Simulation summary

## iridium monosilicide (IrSi) (No. 62), dissolved Pd, rich limits from the elemental reference phases or the onset of spontaneous vacancy formation, neglecting secondary compound phases
optB86b-vdW on r2SCAN geometries results
remark: the same calculation in r2SCAN missed its lab check; this route is in doubt
activation energy for Ir-vacancy-mediated diffusion at equilibrium under Ir-rich conditions, referenced to the most stable site: 4.54 eV
equilibrium activation energy for diffusion by the Si vacancy mechanism, relative to its most stable site (Ir-rich limit): 4.23 eV
equilibrium activation energy for diffusion by the Ir vacancy mechanism, relative to its most stable site (Si-rich limit): 3.24 eV
activation energy for Si-vacancy-mediated diffusion at equilibrium under Si-rich conditions, referenced to the most stable site: 8.12 eV